DFT results

AgGaSe$_{2}$ in P-4m2, neutral interstitial argon atom, relative to the pure elements, supercell of 32 atoms by DFT (LDA) (remark: doubtful: it includes the strain energy of another functional's geometry) → defect formation energy 1.88 eV
Y4SbAsSe2 in P2/m, neutral Y vacancy (next to 2 As, 1 Sb and 3 Se), 32-atom cell, from the pure elements by r²SCAN+SOC (remark: doubtful: it includes the strain energy of another functional's geometry) → defect formation energy 2.28 eV
Pb$_{3}$Sn$_{2}$S$_{5}$ in Immm, neutral interstitial hydrogen atom, relative to the pure elements, supercell of 30 atoms by r²SCAN+SOC (remark: doubtful: it includes the strain energy of another functional's geometry) → defect formation energy 1.17 eV
Ni$_{2}$Ge in P-62m, neutral nickel vacancy defect (12-fold site), 27-site supercell, μ_Ge at the Ge-rich limit by r²SCAN+rVV10+SOC → defect formation energy 0.23 eV